Simulation summary

According to r2SCAN with semicore states, a Ga atom (bonded to 4 O at 1.83 to 1.85 Å) in InGaZnO$_{4}$ in the amorphous phase (quenched structure 2, no defects) (remark: such values missed their lab check; a learned potential made the glass) has a ⁷¹Ga quadrupole coupling constant (C_Q) of -13.0 MHz.